Simulation summary

Mo4Zr (I4/m)
functional: PET-OMat-S (machine-learned potential)
enthalpy of formation: -0.02 eV atom⁻¹

C18H14O2Se2 (P-1), in the unit cell of C18H14O2S2
functional: HSE06+D3(BJ)
calculated Eg^dir: 1.478 eV

β-digallium triselenide (Cc), uniaxially strained by +1% along [010]
functional: HSE
longest center-to-vertex distance in the Ga coordination polyhedron: 2.473 Å
average strain perpendicular to the loading direction: -0.189 %

Nd2MnReSn2 (P-4m2), at p = 1.5 GPa
functional: GGA-PBEsol
volume: 22.9 Å³/atom